DFT results

Q: What does r2SCAN+rVV10 give for Sc3PS3 (Pm-3m)?
A: The compression modulus is 96 GPa.

Task: estimate the r2SCAN result for Bi$_{4}$AuCu$_{2}$ThLaBa (Cc).
Answer: compression modulus 63 GPa

Q: What does r2SCAN give for SrRhAl3Si3 (Pmm2)?
A: The compression modulus is 98 GPa.

Q: What does r2SCAN give for Ra$_{3}$SiO (Pnma)?
A: The compression modulus is 36 GPa.